Calculated properties

RbNaHgSnTe4 in I-4, No. 82 was studied in a fit to the RPA's screening (on r2SCAN's bands), where its inverse range of the screening equals 1.07 Å⁻¹.

Within a fit to the RPA's screening (on r2SCAN's bands), Li2ZnAl2(CN2)5 in C222, No. 21 is found to have an inverse range of the screening of 1.29 Å⁻¹.

LiCdBS3 in Cc, No. 9 was studied in a fit to the RPA's screening (on r2SCAN's bands), where its inverse range of the screening equals 1.27 Å⁻¹.

Sr2RuH6 in Fm-3m, No. 225 was studied in a fit to the RPA's screening (on r2SCAN's bands), where its inverse range of the screening equals 1.32 Å⁻¹.

Within a fit to the RPA's screening (on r2SCAN's bands), LiBe2GaSe4 in Pmn21, No. 31 is found to have an inverse range of the screening of 1.22 Å⁻¹.

zinc blende ZnS was studied in a fit to the RPA's screening (on r2SCAN's bands), where its inverse range of the screening equals 1.28 Å⁻¹.

Within a fit to the RPA's screening (on r2SCAN's bands), YWN3 in R3c is found to have an inverse range of the screening of 1.45 Å⁻¹.

Within a fit to the RPA's screening (on r2SCAN's bands), MgCd2PI3 in Pm, No. 6 is found to have an inverse range of the screening of 1.13 Å⁻¹.

Within a fit to the RPA's screening (on r2SCAN's bands), TiO(SeO3) in P212121, No. 19 is found to have an inverse range of the screening of 1.34 Å⁻¹.

Within a fit to the RPA's screening (on r2SCAN's bands), BeSeO4 in P3121, No. 152 is found to have an inverse range of the screening of 1.41 Å⁻¹.

MgAl2SiN4 in Pmn21, No. 31 was studied in a fit to the RPA's screening (on r2SCAN's bands), where its inverse range of the screening equals 1.39 Å⁻¹.

Sr2MgH4F2 in I4/mmm, No. 139 was studied in a fit to the RPA's screening (on r2SCAN's bands), where its inverse range of the screening equals 1.25 Å⁻¹.

Fr2GeO3 in C2/m, No. 12 was studied in a fit to the RPA's screening (on r2SCAN's bands), where its inverse range of the screening equals 1.29 Å⁻¹.

LiSbO2 in P21/c, No. 14 was studied in a fit to the RPA's screening (on r2SCAN's bands), where its inverse range of the screening equals 1.27 Å⁻¹.

Within a fit to the RPA's screening (on r2SCAN's bands), RuIn3 in P42/mnm, No. 136 is found to have an inverse range of the screening of 1.28 Å⁻¹.

Within a fit to the RPA's screening (on r2SCAN's bands), NdLuSc2O6 in Ibca, No. 73 is found to have an inverse range of the screening of 1.38 Å⁻¹.